rock-salt scandium(III) nitride (space group Fm3̄m, No. 225), +1% biaxial strain in the (001) plane | DFT (LDA) | lowest Γ-point phonon frequency excluding acoustic modes (imaginary reported as negative) 285.5 cm^-1
LiVRhTl (space group F4̄3m, No. 216), on the lattice of LiTaRhTl | vdW-DF-C09 | directional harmonic mean hole mass ⟨1/mh*⟩⁻¹ 0.332 mₑ | isotropic shear modulus μ (Hill approximation) 17.96 GPa | aggregate Young's modulus Y (VRH) 50.95 GPa | C11 135.3 GPa | C12 89.09 GPa
V₆InSn (space group Pm3̄, No. 200) | DFT (r2SCAN) | DOS within ~0.2 eV of EF 1.662 states/eV per atom
3R-molybdenum(IV) selenide (space group R3m, No. 160), +1% uniaxial strain along [0001] | LDA (VWN) | electron effective mass 0.57 mₑ; vs experiment: MoSe2 (P63/mmc): electron mass 0.8 m_e (monolayer)
Ag₁₂Sn₂BiAs (space group I4/mmm, No. 139) | optB88-vdW | DOS within ~0.4 eV of EF 0.288 states/eV per atom
1T-niobium(IV) sulfide, +1% uniaxial strain along [11-20] | GFN1-xTB (tight binding) | DOS within ~0.2 eV of EF 1.125 states/eV per atom | average vF 2.035 10⁵ m/s | E_strained − E_unstrained 0.633 meV per atom | stress along the uniaxial loading direction (positive for tension) 0.946 GPa
Pb₃Zn₂STe₄ (space group R3m, No. 160) | AM05 | calculated bandgap 0.40 eV
Ti₂Te (space group C2/m, No. 12) | DFT (PBEsol) | average volume per atom 19.6 Å^3/atom
MnAu3 (space group I4/mmm) | DFT (PBEsol) (remark: not the ground state) | average volume per atom 16.4 Å^3/atom
WSBr4 (space group P-1), on the lattice of WSCl4 | r2SCAN+D3(BJ) (remark: doubtful) | electron effective mass 1.97 mₑ
KCN (space group R3m) | DFT (LDA) | directional harmonic mean hole mass ⟨1/mh*⟩⁻¹ 2.964 mₑ
TaTiCu (space group P4/nmm, No. 129), on the lattice of HfTiCu | MGGAC | calculated bandgap 0.00 eV